formula & case & method & remark & result \\
\hline
BAs (F-43m) at a substitutional Be doping level of 5.7×10²⁰ cm⁻³ (B-site dopant fraction x = 1.56%) & periodic charge-neutral doping, pristine r2SCAN lattice constants & r2SCAN & not checked against measurements & spin–orbit coupling (SOC) contribution to the depth of E$_F$ below the valence band top for the pure host with rigid bands at the same hole density 0.062 eV \\
α-Ga$_2$O$_3$ (R-3c) doped with Hf on 3.12% of the Ga sites (1.3×10²¹ cm⁻³) & periodic charge-neutral doping, pristine r2SCAN lattice constants & r2SCAN & not checked against measurements & spin–orbit coupling (SOC) contribution to the Fermi level position above the conduction band bottom for rigid-band filling of the pure host to the same electron density 0.000 eV \\